* 4H-SiC, F<sub>C</sub>–P<sub>Si</sub>, 4H polytype, charge +1, spin 1/2, on the hexagonal site of Si and the quasi-cubic site of C, about C1 symmetry, nucleus: P with 3 C at 1.84 to 1.87 Å, part of the defect, 3.23 Å from the atom with the most spin: r2SCAN on HSE06 geometries (remark: the isotropic part lacks core polarization) ³¹P isotropic hyperfine interaction a<sub>iso</sub> 609 MHz, anisotropic part of the ³¹P hyperfine tensor, (A∥ − a<sub>iso</sub>)/2 32.2 MHz
* zincblende GaP [F-43m], V<sub>P</sub>, charge +2, spin 1/2, about C3v symmetry, nucleus: P with 4 Ga at 2.35 to 2.36 Å, 5.77 Å from the atom with the most spin, mean of 3 alike: r2SCAN on HSE06 geometries (remark: this charge is never the stable one; the isotropic part lacks core polarization) ³¹P isotropic hyperfine interaction a<sub>iso</sub> 9.88 MHz, anisotropic part of the ³¹P hyperfine tensor, (A∥ − a<sub>iso</sub>)/2 2.96 MHz